crystal	symmetry	theory	remark	net magnetic moment μ [μB/atom]
AlTaO4	C2/m	r²SCAN+rVV10	-	0.00
PrPd2Al	Pnma	r2SCAN	4f moments left out	0.00
CdInAsTe	R3m	r2SCAN	-	0.00
SrGa4	I4/mmm	r2SCAN	-	0.00
Ge2Se3	P-31m	optB86b-vdW	-	0.00
MgPd14Sn	P4/mmm	r2SCAN	-	0.00
Ba2YMoO6	Fm-3m	r2SCAN	-	0.10
SrIn2As2	P6_3/mmc	r2SCAN	-	0.00